DFT results

DFT-PBE predicts that NbSiC₂ (R3m) (remark: doubtful) has a unit-cell parameter c of 16.70 Å.
DFT-PBEsol gives Mg₂SrCO (P3m1) ((101̄0) plane strained biaxially by -1.6%) a unit-cell parameter c of 6.302 Å, a density of 3.604 g/cm^3, a mean nearest-neighbour (NN) spacing of 2.296 Å, a min. Mg–1NN distance of 2.207 Å, a longest Mg–X distance (X = first-shell neighbor) of 2.254 Å and a relative change in the (101̄0) interplanar spacing of 1.001 %.